| compound | case | functional | remark | result |
|---|---|---|---|---|
| ZrN(100) + 2.4 H/nm² (adsorbed on the bare surface) | reaction H(g) → H(surface), in-plane supercell area: 0.84 nm2 | rev-vdW-DF2//r2SCAN+rVV10 | not checked against measurements | average ΔE of reaction over the coverage range from zero to the present coverage -2.47 eV |
| restructured, hydroxylated tetragonal-phase SrTiO₃(001) slab, SrO-terminated, with OH bridging pairs of Sr and lattice OH, 0.8 OH per square nanometre swapped for Br | reaction OH(surface) + 1/2 Br2(g) → Br(surface) + 1/2 O2(g) + 1/2 H2(g), in-plane supercell area: 1.21 nm2 | rev-vdW-DF2//r2SCAN+rVV10 | not checked against measurements | average ΔE of reaction over the coverage range from zero to the present coverage 0.84 eV |
| N-covered Ru(101̄0) at a coverage of 6.5 N atoms/nm², starting from the clean surface | reaction N(g) → N(surface), in-plane supercell area: 0.92 nm2 | RPBE//r2SCAN+rVV10 | r2SCAN+rVV10 missed its lab check; r2SCAN+rVV10's magnetism here may be an artefact | average ΔE of reaction over the coverage range from zero to the present coverage -5.29 eV |
| initially bare Mo(100), after adsorbing 2.5 Br per nm² | reaction 1/2 Br2(g) → Br(surface), 0.79 nm² cell | r2SCAN+rVV10 | this method missed its lab check; r2SCAN+rVV10's magnetism here may be an artefact | average ΔE of reaction over the coverage range from zero to the present coverage -3.28 eV; mean reaction energy between 1.3 nm⁻² and this coverage -3.31 eV |